Computed values

formula  symmetry  system  functional  result
B2 thorium monoantimonide  -  (110)-oriented surface, 16.2 Å slab  r2SCAN  nearest-neighbor distance averaged over all atoms 3.294 Å; height difference between the highest and lowest nuclei in the film 13.86 Å; shortest interatomic distance 3.197 Å
La3AgAl3Ge2  P31m  neutral interstitial aluminum, simulation box of 27 atoms  LDA  density of states N(E) averaged over approximately E_F ± 0.4 eV 0.469 states/eV per atom